Al(C2H5)2Cl adsorbed on Al/Ru-terminated RuAl(110) / RPBE//rev-vdW-DF2 (remark: the same calculation in rev-vdW-DF2 missed its lab check on binding energies; some starts fell apart, so it may be short-lived) / adsorption free energy in the harmonic approximation at 200 °C and 10 Pa: 0.69 eV / adsorption free energy in the harmonic approximation at 300 °C and 10 Pa: 0.99 eV / adsorption free energy in the harmonic approximation at 400 °C and 10 Pa: 1.29 eV
CH₂NCCH on η2-CuAl(001), Al/Cu termination, axes chosen so that b < c < a / optB88-vdW//rev-vdW-DF2 (remark: the same calculation in rev-vdW-DF2 missed its lab check on binding energies) / adsorption free energy in the harmonic approximation at 200 °C and 10 Pa: -2.15 eV / adsorption free energy in the harmonic approximation at 300 °C and 10 Pa: -1.85 eV / adsorption free energy in the harmonic approximation at 400 °C and 10 Pa: -1.56 eV